Q: What does r2SCAN molecular dynamics give for the recoil ejection of SiCl from the surface of Si(100)-(2×1), with one OH and one H on each dimer, and every OH on the same side of the row, then modified (OH replaced by Cl: 3.4 per nm²) (kick along the outward normal to the group SiCl as a whole, which has 3 Si-Si bonds to the surface and whose Si lies 1.95 Å below the highest atom, 1.18 nm² cell at 0 K, one trajectory after a recoil of 10.19 eV)?
A: The force pulling the SiCl back (at 109.17 fs) is 0.64 eV/Å and the force pulling the SiCl back (at 139.97 fs) is 0.29 eV/Å.